Calculated properties

compound & symmetry & system & method & magnetic moment [μB/atom] & experimental value \\
\hline
CoFe$_{3}$ & #123 & (001) biaxial strain, ε = -1.5% & DFT-PBE & 2.25 & unstrained CoFe3 (phase not stated): saturation moment per atom = 2.5 μB (approximate peak value of Fe-Co alloys near this composition) \\
manganese aluminum & #221 & - & DFT-PBEsol & 0.93 & - \\